Calculated properties

crystal & symmetry & case & theory & energy difference ΔE with respect to the C2/m arrangement having 25% dissimilar-atom pairs [meV atom⁻¹] \\
\hline
HfZrO₄ & #12 & C2/m-type order, 75% pairs of dissimilar atoms & DFT-PBEsol & -0.512 \\